DFT results

r2SCAN predicts that Cr migration by the interstitial mechanism in beta-Si3N4 [P63/m] (path: the lowest for long-range travel along one line, charge +2) (remark: not checked against measurements) has a migration barrier of 0.33 eV and a migration volume (positive if pressure raises the barrier) of 0.5 Å³.